Computed values

Au2Cu3 (I4/mmm) | r2SCAN+rVV10 | max. eigenvalue of the ω_p tensor 8.23 eV